Calculations on orthorhombic cesium gold arsenide (Cs2AuAs) (Cmcm, #63) (+0.75% biaxial strain in the (001) plane) with r2SCAN meta-GGA yield a longest distance from Au to its first shell of neighbours of 2.504 Å and a strain normal to the (001) plane of -0.770 %.
With r2SCAN meta-GGA, we obtain for tetragonal ordered Ta0.75Nb0.25Pd (I4/mmm, #139) a formation energy of -0.29 eV per atom.
Calculations on LaCuAl6 (P4/mmm) with DFT (PBEsol) yield a bulk modulus of 82 GPa.
Calculations on Li3VS2Se2 (Cmm2) with vdW-DF2 yield a formation energy of -1.24 eV per atom.
With rSCAN, we obtain for orthorhombic niobium silicide (NbSi) (Cmcm, #63) (on the lattice of ZrSi) a calculated band gap of 0.00 eV.
Calculations on Ga5P3As2 (I-4m2) with PBE0 yield a calculated smallest direct gap of 2.686 eV. Experimentally, GaP0.6As0.4 (alloy, F-43m) has a smallest direct gap of 2.16 eV (polycrystal, 1e+17 carriers per cm³, 300 K, electroreflectance).
With HSE06+D3, we obtain for rhombohedral Cl1 F1 I1 La1 (R3m, #160) (-0.75% biaxial strain in the (0001) plane) a lattice constant a of 4.194 Å, a lattice constant c of 22.12 Å, a density of 4.736 g/cm³, a mean distance to the nearest neighbour of 2.782 Å, a shortest distance from Cl to its first shell of neighbours of 2.964 Å and a longest distance from Cl to its first shell of neighbours of 2.970 Å.
Calculations on L12 Ni3Co (Pm-3m) (+2.4% biaxial strain in the (001) plane, other dimensions held) with r2SCAN meta-GGA yield a longest distance from Co to its first shell of neighbours of 2.526 Å.